Q: What does r2SCAN meta-GGA give for In4GaP2As3 (space group C2, no. 5)?
A: The lattice constant a is 13.23 Å, the lattice constant b is 5.938 Å, the lattice constant c is 9.371 Å, the density is 5.190 g/cm³, the mean distance to the nearest neighbour is 2.497 Å and the β of the conventional cell is 134.8 °.

Task: estimate the v2-sregTM result for a neutral Si-on-Cu antisite (6-fold site) in CaCu6Si2 (space group P4/mmm) (36-atom cell).
Answer: density of states within about 0.4 eV of the Fermi level 0.300 states/eV per atom

Task: estimate the optPBE-vdW result for In2AlNAs2 (100) (space group I-4m2, no. 119) (5.9 Å thick film) (remark: doubtful: it includes the strain energy of another functional's geometry).
Answer: surface energy 0.79 J/m²

Task: estimate the r2SCAN+rVV10 result for Fe-site Mn (Mn_{Fe}) in eldfellite (NaFeS2O8) (on 1 of 4 sublattice sites) (remark: not the ground state).
Answer: net spin moment of the cell 19 μB and largest spin moment on one atom 4.088 μB

Task: estimate the r2SCAN+SOC result for the Sc-Zr compound ScZr8 (space group P6/mmm, no. 191).
Answer: density of states within about 0.2 eV of the Fermi level 0.585 states/eV per atom

Q: What does r2SCAN meta-GGA give for the (010) surface plane of Co-Pd compound Co4Pd3 (space group Immm, no. 71) (8.8 Å thick film)?
A: The net magnetic moment is 1.25 μB per atom.

Q: What does DFT (PBEsol) give for a neutral Al-site vacancy (V_{Al}) (2-fold site) in Ru-Al compound RuAl5 (space group I4/mcm, no. 140) (24-atom cell, Ru-rich growth conditions)?
A: The formation energy is 1.82 eV.

Q: What does DFT-LDA give for a neutral Pt-on-In antisite in Pt6CuIn (space group P4/mmm) (32-atom cell, from the pure elements) (remark: doubtful: it includes the strain energy of another functional's geometry)?
A: The formation energy is 1.44 eV.

Task: estimate the optPBE-vdW result for potassium rubidium silver oxide (KRbAg2O4) (space group Amm2, no. 38).
Answer: bulk modulus 31 GPa

Task: estimate the LMBJ result for AlB3N4 (space group R3m, no. 160).
Answer: calculated widest gap near the Fermi level 4.480 eV and calculated gap between filled and empty levels 4.480 eV

Task: estimate the DFT-LDA result for a neutral As vacancy in Al2PAs (space group R-3m) (32-atom cell, from the pure elements).
Answer: formation energy 1.13 eV

Q: What does r2SCAN+rVV10 give for a neutral Cu-site vacancy (V_{Cu}) in Ti2MnRh2CuGa2 (space group P-4m2, no. 115) (supercell size: 32 atoms, reference: pure elements)?
A: The formation energy is 0.40 eV.

Task: estimate the PBEsol+DMFT result for Fe-site Mn (Mn_{Fe}) (site 2 of 2) in iron thallium tin oxide (Fe2TlSnO6) (space group R3, no. 146) (on 1 of 8 sublattice sites).
Answer: largest lasting moment of a d shell in the paramagnet 4.800 μB and largest instantaneous moment of a d shell 4.819 μB

Q: What does optB88-vdW give for the (110) surface plane of Ta-W-Mo compound Ta3WMo2 (space group P4/mmm, no. 123) (9.0 Å thick film)?
A: The work function is 4.36 eV.

Q: What does DFT (PBEsol) give for the La-Ir-Al compound LaIrAl6 (space group P4/mmm, no. 123)?
A: The density of states within about 0.4 eV of the Fermi level is 0.329 states/eV per atom.

Q: What does HSE06 hybrid DFT give for Pb2Sn4S3Se3 (space group P3m1, no. 156)?
A: The calculated gap between filled and empty levels is 0.148 eV.

Task: estimate the DFT-LDA result for a neutral F interstitial in Zr2Sn3S3Se7 (space group Cm) (30-atom cell, from the pure elements) (remark: doubtful: it includes the strain energy of another functional's geometry).
Answer: formation energy -3.35 eV

Task: estimate the DFT (PBEsol) result for the (11-20) surface plane of strontium platinum arsenide (SrPtAs) (space group P-6m2, no. 187) (8.5 Å thick film).
Answer: work function 3.66 eV

Q: What does r2SCAN meta-GGA give for the (001) surface plane of cobalt titanium sulfide (CoTi2S4) (space group C2/m, no. 12) (5.1 Å thick film)?
A: The surface energy is 1.57 J/m².

Q: What does DFT (PBEsol) give for the (010) surface plane of thallium cadmium antimonide (TlCdSb) (space group Pnma, no. 62) (7.4 Å thick film)?
A: The ionization potential is 4.12 eV.

Q: What does r2SCAN meta-GGA give for Al substituting for Sn in La3Pd2NiSn3 (space group P31m) (1 in 9)?
A: The density of states within about 0.4 eV of the Fermi level is 0.364 states/eV per atom.

Q: What does DFT (PBEsol) give for Cs4Mg2Cd2SbAs3 (space group Fmm2, no. 42) (remark: doubtful)?
A: The static dielectric constant is 14.9.

Q: What does SG4 give for the W-Ni compound WNi3 (space group Pm-3n, no. 223)?
A: The density of states within about 0.4 eV of the Fermi level is 0.421 states/eV per atom, the shear modulus (Hill average) is 58.63 GPa, the Young's modulus (Hill average) is 164.0 GPa, the elastic constant C11 is 504.6 GPa, the elastic constant C12 is 151.2 GPa and the elastic constant C44 is 21.77 GPa.

Task: estimate the HSE06 hybrid DFT result for Rh substituting for Pt (site 2 of 2) in SnPt4S10 (space group P-1) (1 in 8) (remark: doubtful: it includes the strain energy of another functional's geometry).
Answer: substitution energy 0.51 eV